* (100)-oriented Ba4SbTe2Br surface in I4/mmm, 3.4 Å film: HSE06 hybrid DFT VBM depth below vacuum 3.40 eV
* Hg2ZnO3 in Cmc21, (100) surface, 5.3 Å film: r2SCAN+D3(BJ) VBM depth below vacuum 5.48 eV
* (11-20)-oriented CsRbHCl surface in R3m, 6.8 Å film: HSE06 hybrid DFT VBM depth below vacuum 4.15 eV
* (010)-oriented LaTl5Te4 surface in C2/m, 4.6 Å film: r2SCAN meta-GGA VBM depth below vacuum 4.92 eV